With r²SCAN+U+rVV10, we obtain for Cs3CoCl7 (P21/c) an elastic modulus c11 of 37.7 GPa, an elastic modulus c12 of 13.1 GPa, an elastic modulus c13 of 10.2 GPa, an elastic modulus c22 of 27.6 GPa, an elastic modulus c23 of 18.7 GPa and an elastic modulus c33 of 25.7 GPa. Calculations on MoRh6In (P4/mmm, #123) with DFT-r2SCAN yield an elastic modulus c11 of 379 GPa, an elastic modulus c12 of 183 GPa, an elastic modulus c13 of 182 GPa, an elastic modulus c33 of 350 GPa, an elastic modulus c44 of 138 GPa and an elastic modulus c66 of 171 GPa. Calculations on LaIrPdP2 (P4/nmm, #129) with DFT-r2SCAN yield an elastic modulus c11 of 249 GPa, an elastic modulus c12 of 107 GPa, an elastic modulus c13 of 112 GPa, an elastic modulus c33 of 250 GPa, an elastic modulus c44 of 77.7 GPa and an elastic modulus c66 of 62.4 GPa. With DFT-r2SCAN, we obtain for Sc3Ni2Ru (P4/mmm, #123) an elastic modulus c11 of 214 GPa, an elastic modulus c12 of 82.2 GPa, an elastic modulus c13 of 89.4 GPa, an elastic modulus c33 of 189 GPa, an elastic modulus c44 of 52.0 GPa and an elastic modulus c66 of 55.3 GPa. Calculations on Ag3Hf2F14 (P-1, #2) with DFT-r2SCAN yield an elastic modulus c44 of 33.6 GPa, an elastic modulus c55 of 30.8 GPa, an elastic modulus c66 of 55.0 GPa, an elastic modulus c14 of 11.9 GPa, an elastic modulus c15 of 2.6 GPa and an elastic modulus c16 of -2.5 GPa. With DFT-r2SCAN, we obtain for Y3Ga2Ge2 (C2/m, #12) an elastic modulus c44 of 66.9 GPa, an elastic modulus c55 of 38.2 GPa, an elastic modulus c66 of 52.6 GPa, an elastic modulus c15 of 10.5 GPa, an elastic modulus c25 of -8.1 GPa and an elastic modulus c35 of 28.7 GPa. Calculations on Zr4GeAs (P4/mcc, #124) with DFT-r2SCAN yield an elastic modulus c11 of 247 GPa, an elastic modulus c12 of 69.6 GPa, an elastic modulus c13 of 75.7 GPa, an elastic modulus c33 of 231 GPa, an elastic modulus c44 of 107 GPa and an elastic modulus c66 of 81.9 GPa. Calculations on Ta2NiS6 (C2/m, #12) with r²SCAN+rVV10 yield an elastic modulus c11 of 39.7 GPa, an elastic modulus c12 of 13.0 GPa, an elastic modulus c13 of 19.3 GPa, an elastic modulus c22 of 210 GPa, an elastic modulus c23 of 32.4 GPa and an elastic modulus c33 of 188 GPa. With DFT-r2SCAN, we obtain for IrAu2Sn4 (C2/m, #12) an elastic modulus c44 of 40.2 GPa, an elastic modulus c55 of 47.5 GPa, an elastic modulus c66 of 36.7 GPa, an elastic modulus c15 of -17.1 GPa, an elastic modulus c25 of 7.8 GPa and an elastic modulus c35 of 6.6 GPa. With r²SCAN+rVV10, we obtain for C7H5CuN6S (P2_1/c, #14) an elastic modulus c46 of -5.2 GPa. With r²SCAN+rVV10, we obtain for Y5Fe2Te2 (Cmcm, #63) an elastic modulus c11 of 111 GPa, an elastic modulus c12 of 39.5 GPa, an elastic modulus c13 of 30.0 GPa, an elastic modulus c22 of 106 GPa, an elastic modulus c23 of 46.3 GPa and an elastic modulus c33 of 114 GPa. With DFT-r2SCAN, we obtain for Gd(OH)Se (P21/m) an elastic modulus c46 of 12.3 GPa. With r²SCAN+rVV10, we obtain for HgVO3 (P-1, #2) an elastic modulus c24 of -1.2 GPa, an elastic modulus c25 of -8.8 GPa, an elastic modulus c26 of 9.9 GPa, an elastic modulus c34 of -3.8 GPa, an elastic modulus c35 of -7.8 GPa and an elastic modulus c36 of 9.0 GPa. Calculations on MgCoGe2 (Cmcm, #63) with DFT-r2SCAN yield an elastic modulus c44 of 56.6 GPa, an elastic modulus c55 of 95.0 GPa and an elastic modulus c66 of 58.7 GPa. With DFT-r2SCAN, we obtain for La4IrAu (P2_1/m, #11) an elastic modulus c46 of -4.3 GPa. With DFT-r2SCAN, we obtain for SrNbAsO6 (P312, #149) an elastic modulus c11 of 247 GPa, an elastic modulus c12 of 128 GPa, an elastic modulus c13 of 56.7 GPa, an elastic modulus c33 of 117 GPa, an elastic modulus c44 of 41.5 GPa and an elastic modulus c15 of 20.0 GPa. Calculations on gallium selenide (C2/m, #12) with r²SCAN+rVV10 yield an elastic modulus c46 of 11.4 GPa. With DFT-r2SCAN, we obtain for HfCuZn (P-6m2, #187) an elastic modulus c11 of 238 GPa, an elastic modulus c12 of 83.1 GPa, an elastic modulus c13 of 102 GPa, an elastic modulus c33 of 128 GPa and an elastic modulus c44 of 44.3 GPa. Calculations on C6H12CaO12S2 (P-1, #2) with r²SCAN+rVV10 yield an elastic modulus c24 of -0.4 GPa, an elastic modulus c25 of 3.6 GPa, an elastic modulus c26 of 2.7 GPa, an elastic modulus c34 of 1.9 GPa, an elastic modulus c35 of 6.9 GPa and an elastic modulus c36 of -2.8 GPa. Calculations on Pt2SnSb3 (Pm, #6) with DFT-r2SCAN yield an elastic modulus c11 of 148 GPa, an elastic modulus c12 of 102 GPa, an elastic modulus c13 of 69.9 GPa, an elastic modulus c22 of 152 GPa, an elastic modulus c23 of 54.9 GPa and an elastic modulus c33 of 238 GPa. With DFT-r2SCAN, we obtain for CuZr5S10 (P1, #1) an elastic modulus c24 of 8.2 GPa, an elastic modulus c25 of -2.3 GPa, an elastic modulus c26 of -3.0 GPa, an elastic modulus c34 of 31.9 GPa, an elastic modulus c35 of 5.2 GPa and an elastic modulus c36 of -0.7 GPa. Calculations on Sn5Se4 (P2_1/c, #14) with r²SCAN+rVV10 yield an elastic modulus c11 of 43.7 GPa, an elastic modulus c12 of 22.1 GPa, an elastic modulus c13 of 15.9 GPa, an elastic modulus c22 of 41.6 GPa, an elastic modulus c23 of 24.5 GPa and an elastic modulus c33 of 51.0 GPa. With DFT-r2SCAN, we obtain for CaMg4Au (Pmma) an elastic modulus c44 of 34.9 GPa, an elastic modulus c55 of 23.9 GPa and an elastic modulus c66 of 42.4 GPa. With DFT-r2SCAN, we obtain for Sr3Ga8Al3 (Immm, #71) an elastic modulus c11 of 95.5 GPa, an elastic modulus c12 of 39.9 GPa, an elastic modulus c13 of 41.4 GPa, an elastic modulus c22 of 90.8 GPa, an elastic modulus c23 of 33.6 GPa and an elastic modulus c33 of 84.6 GPa. Calculations on Ca2HgO2Br2 (C2/m, #12) with DFT-r2SCAN yield an elastic modulus c11 of 98.7 GPa, an elastic modulus c12 of 41.6 GPa, an elastic modulus c13 of 34.0 GPa, an elastic modulus c22 of 84.7 GPa, an elastic modulus c23 of 23.5 GPa and an elastic modulus c33 of 66.4 GPa. Calculations on BaSrSn (P-62m) with DFT-r2SCAN yield an elastic modulus c11 of 46.5 GPa, an elastic modulus c12 of 17.4 GPa, an elastic modulus c13 of 14.8 GPa, an elastic modulus c33 of 46.8 GPa and an elastic modulus c44 of 21.6 GPa. Calculations on RuIr7 (Fm-3m, #225) with DFT-r2SCAN yield an elastic modulus c11 of 629 GPa, an elastic modulus c12 of 245 GPa and an elastic modulus c44 of 285 GPa. Calculations on NbAu2 (I4/mmm, #139) with DFT-r2SCAN yield an elastic modulus c11 of 219 GPa, an elastic modulus c12 of 144 GPa, an elastic modulus c13 of 148 GPa, an elastic modulus c33 of 229 GPa, an elastic modulus c44 of 68.2 GPa and an elastic modulus c66 of 40.7 GPa. With DFT-r2SCAN, we obtain for CaY2Mg3 (P4/mmm, #123) an elastic modulus c11 of 52.2 GPa, an elastic modulus c12 of 30.2 GPa, an elastic modulus c13 of 29.3 GPa, an elastic modulus c33 of 50.3 GPa, an elastic modulus c44 of 36.7 GPa and an elastic modulus c66 of 39.4 GPa. Calculations on Ca3YSn12 (P4/mmm, #123) with DFT-r2SCAN yield an elastic modulus c11 of 79.8 GPa, an elastic modulus c12 of 38.8 GPa, an elastic modulus c13 of 38.6 GPa, an elastic modulus c33 of 81.2 GPa, an elastic modulus c44 of 31.1 GPa and an elastic modulus c66 of 29.1 GPa. Calculations on C14H18CdO12S2 (P-1, #2) with r²SCAN+rVV10 yield an elastic modulus c45 of -5.3 GPa, an elastic modulus c46 of -0.2 GPa and an elastic modulus c56 of -2.4 GPa. Calculations on U2O(PO4)2 (Cmce) with r²SCAN+U yield an elastic modulus c44 of 38.5 GPa, an elastic modulus c55 of 24.7 GPa and an elastic modulus c66 of 18.7 GPa.